At the PBEsol level, wurtzite BeO (P63mc) shows a formation energy of -2.81 eV per atom. In experiments on it, the formation enthalpy is -145.7 kcal/mol (bromellite).